NdTbGaAlO6 (No. 2) by hybrid DFT (HSE06) (remark: 4f moments left out) => magnetic moment 0.00 μB per atom
Li13W15N28 (R3) by DFT (r2SCAN) (remark: the magnetic order is undecided) => magnetic moment 0.01 μB per atom
Na2CdGeO4 (No. 7) by DFT (r2SCAN) => magnetic moment 0.00 μB per atom
HoPaO4 (I41/amd) by DFT (r2SCAN) (remark: 4f moments left out) => magnetic moment 0.00 μB per atom